compound, case, functional, remark, stable charge state at the Si VBM [e], stable defect charge at the n-type limit of the Si gap (EF = E_CBM) [e]
SiO₂ on (110)-oriented Si, "Si dangling bond (backed by three Si, a centre of the Pb family) near the interface, in the silicon, 1.0 Å away from interface 1", HSE, one site in one model; shallow levels aren't counted, 1, -1